Simulation summary

1. PbCdSSe in P3m1, (11-20) surface, 6.1 Å film: DFT (r2SCAN) γ_surf 0.38 J/m2
2. orthorhombic ordered Hf0.75Ti0.25O2 (010) surface in Immm, No. 71, d_slab = 10.0 Å: DFT (PBEsol) EA 5.18 eV
3. tetragonal chromium tantalate (110) surface in I41md, No. 109, d_slab = 7.0 Å: MACE-MPA-0 (machine-learned potential) γ_surf 1.24 J/m2
4. LiBO2 in I-42d, (110) surface, 8.9 Å film: PBEsol+D3 (remark: doubtful: it includes the strain energy of another functional's geometry) γ_surf 1.36 J/m2
5. TiSn3S4Te4 in C2/m: DFT (r2SCAN) average nearest-neighbor distance around Te (CN = 4) 3.022 angstrom
6. CdHgZn2S4 in P3m1, (11-20) surface, 6.0 Å film: vdW-DF-cx E_vac − E_VBM 5.93 eV
7. ordered Ba0.8Sr0.2, (100) thin film, around 11 Å thick, {210} surface in the parent cubic setting, substitutional La on the outermost Ba sites: PW91 work function φ 2.63 eV
8. cubic lithium arsenide in Fm-3m, No. 225: PET-OMat-S (machine-learned potential) formation enthalpy -0.70 eV atom⁻¹; vs measured: Li3As (P63/mmc): formation enthalpy -340 kJ/mol
9. tetragonal Al4CuPt (101) surface in P4/mmm, No. 123, d_slab = 13.4 Å: DFT (r2SCAN) (remark: doubtful: it includes the strain energy of another functional's geometry) γ_surf 1.34 J/m2
10. PtTe2, (10-10) film, about 14 Å thick, with Se for the outermost Te: DFT (LDA) average DOS within approximately ±0.2 eV of the Fermi level 0.412 states/eV per atom
11. CoFe in R-3m, neutral Fe-on-Co antisite, 32-atom cell: DFT (r2SCAN) average DOS within approximately ±0.4 eV of the Fermi level 0.768 states/eV per atom, spin polarization ratio near the Fermi energy -67.64 %, net spin magnetic moment per cell 74.35 Bohr magnetons, largest on-site spin moment 2.922 Bohr magnetons
12. trigonal Ge5Si in P3m1, No. 156: DFT (LDA) theoretical largest eigenvalue gap in the neighborhood of the Fermi level 0.506 eV, theoretical energy separation between the highest filled and lowest empty states 0.506 eV
13. marcasite-type nickel diantimonide (010) surface, d_slab = 15.7 Å: DFT (r2SCAN) γ_surf 0.84 J/m2
14. orthorhombic ordered In0.5Ga0.5S in Pmn21, No. 31, neutral indium vacancy (V_In), 32-atom supercell: DFT (r2SCAN) (remark: doubtful: the moment doesn't fit the electron count, so bands are partly filled on this k-mesh) theoretical largest eigenvalue gap in the neighborhood of the Fermi level 1.256 eV, theoretical energy separation between the highest filled and lowest empty states 0.000 eV
15. trigonal GaBN2 in P3m1, No. 156, neutral nitrogen vacancy (V_N) (next to 3 B and 1 Ga), 36-atom supercell, elemental reference states: TPSS (remark: doubtful: it includes the strain energy of another functional's geometry) formation enthalpy 3.64 eV
16. trigonal MoSnS2Se2 in P3m1, No. 156: rVV10 average DOS within approximately ±0.4 eV of the Fermi level 0.285 states/eV per atom